At the r2SCAN+U level, CrCl2 (#58) shows an energy above hull of 0.0 meV/atom and a density of 2.90 g/cm³. Experimentally, it has a density of 2.9 g/cm³ (298 K).